At the HSE06 ΔSCF on r2SCAN geometries level, a Zn atom (neighbours O at 2.00, 2.02, 2.03 and 2.44 Å; H at 1.59 Å; nearest metal Zn at 2.85 Å; 1.59 Å from the defect) at interstitial H (charge -1; as H on metal; nearest metals Zn at 1.6 Å, In at 2.1 Å, Zn at 2.8 Å, In at 3.0 Å and Ga at 3.3 Å) in a-InGaZnO4 (remark: not checked against measurements; a learned potential made the glass; usually not the lowest form at this charge; without the cell's charged background, about 0.2 eV higher per unit of positive charge) shows a core-level Zn 2p binding-energy shift (relative to its element's mean in the defect-free film) of 0.04 eV.